First-principles data

amorphous InGaZnO_x (In/Ga/Zn molar ratio 3/1/1), In atom (bonded to 4 O; 3.70 Å from the defect) at an O vacancy (charge +2; the missing O was bonded to 2 In and 2 Zn; nearest metals Zn at 2.2 Å, In at 2.5 Å, Zn at 2.6 Å, In at 2.7 Å and Zn at 3.6 Å) by r²SCAN (remark: not checked against measurements; a learned potential made the glass; without the cell's charged background, about 0.2 eV higher per unit of positive charge; with the core hole its sign may differ) -> initial-state In 1s binding-energy shift (relative to its element's mean in the defect-free film) 0.06 eV, initial-state In 1s binding-energy shift (relative to the same atom without the defect) 0.01 eV
indium zinc oxide (amorphous, 1 In per 3 Zn), In atom (with a share of the trapped electrons; neighbours O at 2.11, 2.31, 2.34 and 2.34 Å; nearest metal Zn at 2.61 Å; 2.2 Å from the defect) at an O vacancy holding one H (charge -1; as H on metal; the missing O was bonded to 1 In and 3 Zn; nearest metals Zn at 1.9 Å, Zn at 2.1 Å, Zn at 2.1 Å, In at 2.2 Å and Zn at 3.1 Å) by r²SCAN (remark: not checked against measurements; a learned potential made the glass; it may ionize in a larger cell; metals trap two of the electrons, and in HSE06 such forms are almost never as stable as charge +1; without the cell's charged background, about 0.2 eV higher per unit of positive charge; with the core hole its sign may differ) -> initial-state In 1s binding-energy shift (relative to its element's mean in the defect-free film) 0.34 eV, initial-state In 1s binding-energy shift (relative to the same atom without the defect) 0.01 eV
indium zinc oxide (amorphous, 5 In per 1 Zn), In atom (bonded to 4 O; to 5 O without the defect; 2.77 Å from the defect) at an O vacancy (charge +2; the missing O was bonded to 3 In; nearest metals In at 2.3 Å, In at 2.5 Å, In at 2.8 Å, In at 3.2 Å and In at 3.2 Å) by r²SCAN (remark: not checked against measurements; a learned potential made the glass; without the cell's charged background, about 0.2 eV higher per unit of positive charge; with the core hole its sign may differ) -> initial-state In 1s binding-energy shift (relative to its element's mean in the defect-free film) 0.87 eV, initial-state In 1s binding-energy shift (relative to the same atom without the defect) 0.44 eV
amorphous InGaZnO_x (In/Ga/Zn molar ratio 3/2/1), In atom (bonded to 5 O and 1 H; to 6 O without the defect; 1.91 Å from the defect) at an O vacancy with one H 6.8 Å away (charge +1; as H on metal; the missing O was bonded to 2 In, 1 Ga and 1 Zn; the metals nearest to the vacant site are Zn at 1.9 Å, In at 1.9 Å, Ga at 2.3 Å, In at 2.5 Å and In at 3.4 Å) by r²SCAN (remark: not checked against measurements; a learned potential made the glass; includes a lasting rearrangement of the glass; without the cell's charged background, about 0.2 eV higher per unit of positive charge; with the core hole its sign may differ) -> initial-state In 1s binding-energy shift (relative to its element's mean in the defect-free film) 0.11 eV, initial-state In 1s binding-energy shift (relative to the same atom without the defect) 0.14 eV
indium gallium oxide (amorphous, 3 In per 1 Ga), In atom (bonded to 6 O; 3.74 Å from the defect) at interstitial H (charge -1; as H on metal; nearest metals In at 1.8 Å, Ga at 2.1 Å, In at 2.7 Å, In at 2.9 Å and In at 3.3 Å) by r²SCAN (remark: not checked against measurements; a learned potential made the glass; usually not the lowest form at this charge; without the cell's charged background, about 0.2 eV higher per unit of positive charge; with the core hole its sign may differ) -> initial-state In 1s binding-energy shift (relative to its element's mean in the defect-free film) 0.26 eV, initial-state In 1s binding-energy shift (relative to the same atom without the defect) -0.02 eV
indium gallium oxide (amorphous, 1 In per 2 Ga), In atom (bonded to 5 O; to 6 O without the defect; 2.72 Å from the defect) at an O vacancy (charge 0; the missing O was bonded to 1 In and 3 Ga; nearest metals Ga at 1.6 Å, Ga at 1.7 Å, Ga at 2.3 Å, In at 2.7 Å and Ga at 3.2 Å) by r²SCAN (remark: not checked against measurements; a learned potential made the glass; with the core hole its sign may differ) -> initial-state In 1s binding-energy shift (relative to its element's mean in the defect-free film) 0.06 eV, initial-state In 1s binding-energy shift (relative to the same atom without the defect) -0.02 eV
amorphous In-Ga-Zn oxide (In:Ga:Zn = 4:1:1), In atom (bonded to 6 O and 1 H; to 7 O without the defect; 2.06 Å from the defect) at an O vacancy holding two H (charge 0; as two H on metals; the missing O was bonded to 3 In and 1 Zn; nearest metals In at 2.2 Å, Zn at 2.2 Å, In at 2.3 Å, In at 2.5 Å and Ga at 3.2 Å) by r²SCAN (remark: not checked against measurements; a learned potential made the glass; with the core hole its sign may differ) -> initial-state In 1s binding-energy shift (relative to its element's mean in the defect-free film) 0.10 eV, initial-state In 1s binding-energy shift (relative to the same atom without the defect) 0.06 eV
indium gallium oxide (amorphous, 2 In per 1 Ga), In atom (bonded to 6 O; to 5 O without the defect; 3.72 Å from the defect) at an O vacancy with one H 4.4 Å away (charge +1; as H on metal; the missing O was bonded to 1 In and 2 Ga; the metals nearest to the vacant site are Ga at 2.1 Å, Ga at 2.5 Å, In at 2.7 Å, In at 3.1 Å and Ga at 3.2 Å) by r²SCAN (remark: not checked against measurements; a learned potential made the glass; without the cell's charged background, about 0.2 eV higher per unit of positive charge; with the core hole its sign may differ) -> initial-state In 1s binding-energy shift (relative to its element's mean in the defect-free film) -0.07 eV, initial-state In 1s binding-energy shift (relative to the same atom without the defect) -0.06 eV
amorphous In-Ga-Zn oxide (In:Ga:Zn = 2:1:3), In atom (neighbours O at 2.08, 2.19, 2.20, 2.28, 2.29 and 2.48 Å; nearest metal Zn at 3.05 Å), defect-free, quenched sample 6 by r²SCAN (remark: not checked against measurements; a learned potential made the glass) -> initial-state In 1s binding-energy shift (relative to its element's mean in the defect-free film) 0.29 eV
amorphous In-Ga-Zn oxide (In:Ga:Zn = 2:3:1), In atom (neighbours O at 2.10, 2.13, 2.13 and 2.16 Å; H at 1.89 Å; nearest metal In at 3.25 Å; 1.89 Å from the defect) at an O vacancy holding one H (charge -1; as H on metal; the missing O was bonded to 3 In; nearest metals In at 1.8 Å, In at 2.3 Å, In at 2.5 Å, Zn at 2.9 Å and Ga at 3.0 Å) by r²SCAN (remark: not checked against measurements; a learned potential made the glass; metals trap two of the electrons, and in HSE06 such forms are almost never as stable as charge +1; without the cell's charged background, about 0.2 eV higher per unit of positive charge; with the core hole its sign may differ) -> initial-state In 1s binding-energy shift (relative to its element's mean in the defect-free film) 0.45 eV, initial-state In 1s binding-energy shift (relative to the same atom without the defect) 0.74 eV
amorphous InGaZnO_x (In/Ga/Zn molar ratio 1/1/2), In atom (bonded to 6 O; 3.05 Å from the defect) at interstitial H (charge -1; as a hydroxyl; nearest metals Zn at 2.2 Å, In at 2.4 Å, Zn at 2.4 Å, Zn at 2.7 Å and Zn at 3.0 Å) by r²SCAN (remark: not checked against measurements; a learned potential made the glass; it may ionize in a larger cell; metals trap two of the electrons, and in HSE06 such forms are almost never as stable as charge +1; without the cell's charged background, about 0.2 eV higher per unit of positive charge; with the core hole its sign may differ) -> initial-state In 1s binding-energy shift (relative to its element's mean in the defect-free film) -0.44 eV, initial-state In 1s binding-energy shift (relative to the same atom without the defect) -0.13 eV
indium zinc oxide (amorphous, 2 In per 1 Zn), In atom (bonded to 5 O; 3.60 Å from the defect) at an O vacancy holding two H (charge 0; as two H on metals; the missing O was bonded to 3 In and 1 Zn; nearest metals In at 2.0 Å, In at 2.1 Å, In at 2.4 Å, Zn at 2.7 Å and In at 3.3 Å) by r²SCAN (remark: not checked against measurements; a learned potential made the glass; with the core hole its sign may differ) -> initial-state In 1s binding-energy shift (relative to its element's mean in the defect-free film) -0.11 eV, initial-state In 1s binding-energy shift (relative to the same atom without the defect) 0.04 eV
indium gallium oxide (amorphous, 1 In per 1 Ga), In atom (bonded to 5 O and 1 H; to 5 O without the defect; 2.12 Å from the defect) at an O vacancy holding two H (charge 0; as two H on metals; the missing O was bonded to 3 Ga; nearest metals Ga at 1.6 Å, Ga at 2.1 Å, Ga at 2.4 Å, In at 3.3 Å and Ga at 3.4 Å) by r²SCAN (remark: not checked against measurements; a learned potential made the glass; includes a lasting rearrangement of the glass; with the core hole its sign may differ) -> initial-state In 1s binding-energy shift (relative to its element's mean in the defect-free film) 0.24 eV, initial-state In 1s binding-energy shift (relative to the same atom without the defect) 0.31 eV
amorphous In-Ga-Zn oxide (In:Ga:Zn = 1:3:6), In atom (with a share of the trapped electrons; neighbours O at 2.07, 2.18, 2.27 and 2.44 Å; nearest metal Ga at 2.59 Å; 2.16 Å from the defect) at an O vacancy holding one H (charge -1; as H on metal; the missing O was bonded to 1 In, 1 Ga and 2 Zn; nearest metals Zn at 1.9 Å, Zn at 2.0 Å, Ga at 2.0 Å, In at 2.2 Å and Zn at 2.8 Å) by r²SCAN (remark: not checked against measurements; a learned potential made the glass; it may ionize in a larger cell; metals trap two of the electrons, and in HSE06 such forms are almost never as stable as charge +1; without the cell's charged background, about 0.2 eV higher per unit of positive charge; with the core hole its sign may differ) -> initial-state In 1s binding-energy shift (relative to its element's mean in the defect-free film) -0.11 eV, initial-state In 1s binding-energy shift (relative to the same atom without the defect) -0.28 eV